First-principles data

Task: estimate the HSE06 hybrid DFT result for AgNiRhIr (#35).
Answer: magnetic moment 0.60 μB per atom

Task: estimate the r2SCAN meta-GGA result for Gd<sub>2</sub>CN<sub>2</sub>O<sub>2</sub> (#164) (+1.6% biaxial strain in the (0001) plane, other dimensions held).
Answer: magnetic moment 2.00 μB per atom

Task: estimate the HSE06 hybrid DFT result for Al<sub>5</sub>Ni<sub>4</sub>Co (#156) (at 4 GPa).
Answer: magnetic moment 0.24 μB per atom

Task: estimate the DFT-LDA result for Fe<sub>3</sub>B<sub>2</sub> (#127) (at 1.5 GPa).
Answer: magnetic moment 0.97 μB per atom

Task: estimate the TASK result for Ga<sub>2</sub>Fe<sub>5</sub>Ge (#139).
Answer: magnetic moment 1.51 μB per atom

Q: What does rVV10 give for PtCoBr<sub>6</sub> (#12) (spins alternating (110) planes)?
A: The magnetic moment is 0.00 μB per atom.

Q: What does BEEF-vdW give for MnHf<sub>4</sub> (#72) (+1% biaxial strain in the (001) plane)?
A: The magnetic moment is 0.17 μB per atom.

Task: estimate the r2SCAN meta-GGA result for Ag<sub>2</sub>Cr (#63) (remark: not the ground state).
Answer: magnetic moment 1.47 μB per atom

Task: estimate the DFT (PBEsol) result for CoRuAcO<sub>6</sub> (#163).
Answer: magnetic moment 0.22 μB per atom

Task: estimate the mBEEF result for Fe3Co2Ni7 (C2) (+2% biaxial strain in the (001) plane, other dimensions held).
Answer: magnetic moment 1.45 μB per atom

Q: What does DFT (PBEsol) give for Pd<sub>6</sub>Co<sub>2</sub>FeMn (#11) (on the lattice of MnFeCo2Ni6)?
A: The magnetic moment is 0.99 μB per atom.

Task: estimate the r2SCAN meta-GGA result for Ni<sub>3</sub>Pd<sub>2</sub>PtCo<sub>4</sub> (#99) (at 5 GPa).
Answer: magnetic moment 1.08 μB per atom

Q: What does DFT (PBEsol) give for Ni<sub>2</sub>IrV<sub>2</sub>Si<sub>4</sub> (#156) (-2% uniaxial strain along [0001])?
A: The magnetic moment is 0.17 μB per atom.

Q: What does HLE17 give for Ni<sub>5</sub>CoO<sub>8</sub> (#216)?
A: The magnetic moment is 0.77 μB per atom.

Q: What does DFT-LDA give for rhombohedral FeBiO<sub>3</sub> (#161) (+4.5% shear strain between [1-100] and [0001])?
A: The magnetic moment is 0.00 μB per atom.
When FeBiO3 (perovskite) is measured, the saturation moment per atom is 0.01 μB (in a saturating field, 5 K, weak ferromagnetism of canted antiferromagnet, epitaxial film, SQUID magnetometry).

Task: estimate the HSE06 hybrid DFT result for MoS2 (Pa-3) (at 2 GPa).
Answer: magnetic moment 0.67 μB per atom